## Mg2CuAlSe4 (space group I-42m), +1.5% biaxial strain in the (100) plane
r2SCAN meta-GGA results
lowest optical phonon at the zone centre (negative if imaginary): 68.69 cm⁻¹

## TaCa2RbO5 (space group Immm)
r2SCAN+D3(BJ)-ATM results
lowest optical phonon at the zone centre (negative if imaginary): 97.40 cm⁻¹
mean electronic relative permittivity: 3.748
long-wavelength refractive index (mean over directions): 1.936

## ordered Ta0.5Nb0.5P (space group Pmm2)
r2SCAN meta-GGA results
lowest optical phonon at the zone centre (negative if imaginary): 83.11 cm⁻¹

## BeGeN2 (space group I-42d)
DFT (PBEsol) results
lowest optical phonon at the zone centre (negative if imaginary): 256.0 cm⁻¹
mean electronic relative permittivity: 5.319
mean lattice thermal conductivity at 300 K: 75.26 W/(m K)
lattice thermal conductivity across the c axis at 300 K: 71.39 W/(m K)
lattice thermal conductivity along the c axis at 300 K: 82.98 W/(m K)
mean lattice thermal conductivity at 300 K with a single isotope of each element: 92.85 W/(m K)

## Zn2OCl2 (space group P-3m1)
r2SCAN+D3(BJ) results
lowest optical phonon at the zone centre (negative if imaginary): -54.14 cm⁻¹

## InAuPtSr (space group R3m)
DFT (PBEsol) results
lowest optical phonon at the zone centre (negative if imaginary): 63.51 cm⁻¹
resistivity from phonons at 300 K (in the basal plane): 11.65 μΩ cm
resistivity from phonons at 300 K (along c): 48.34 μΩ cm
electron-phonon coupling constant λ: 0.441
electrons' mean free path at 300 K: 8.707 nm

## Lu3Se2SF3 (space group R32)
PET-MAD-S 1.6+D3(BJ) (machine-learned potential) results
lowest optical phonon at the zone centre (negative if imaginary): 79.13 cm⁻¹

## IrPdCuGa (space group F-43m), at 10 GPa
optPBE-vdW results
lowest optical phonon at the zone centre (negative if imaginary): 154.3 cm⁻¹

## AgPdSrK (space group Amm2)
SevenNet-l3i5 (machine-learned potential) results
lowest optical phonon at the zone centre (negative if imaginary): 59.83 cm⁻¹

## SnMoY (space group P4/nmm)
SevenNet-l3i5 (machine-learned potential) results
remark: doubtful: it relaxed to a cell whose proportions differ from the given one's by over 8%
lowest optical phonon at the zone centre (negative if imaginary): -86.86 cm⁻¹

## L21 AlFeCo2, uniaxially strained by +1.5% along [111], zero transverse strain
SevenNet-0 (machine-learned potential) results
lowest optical phonon at the zone centre (negative if imaginary): 174.6 cm⁻¹

## Eu2FeH6 (space group Fm-3m), +1% biaxial strain in the (001) plane, other dimensions held
DFT (PBEsol) results
lowest optical phonon at the zone centre (negative if imaginary): 105.6 cm⁻¹

## D022 Ni3Nb, +0.5% uniaxial strain parallel to [110]
PET-OMat-S (machine-learned potential) results
lowest optical phonon at the zone centre (negative if imaginary): 172.6 cm⁻¹

## ordered In0.5Ga0.5S0.5Te0.5 (space group P-3m1), -1.5% equibiaxial strain in (0001), other strain components zero
rVV10 results
lowest optical phonon at the zone centre (negative if imaginary): 20.84 cm⁻¹

## SrNbSbO6 (space group Cm), on the lattice of BaNbSbO6
DFT (PBEsol) results
lowest optical phonon at the zone centre (negative if imaginary): 95.03 cm⁻¹
mean electronic relative permittivity: 3.887
long-wavelength refractive index (mean over directions): 1.971

## ZnCd2MgSO3 (space group Pm)
DFT (PBEsol) results
lowest optical phonon at the zone centre (negative if imaginary): 60.30 cm⁻¹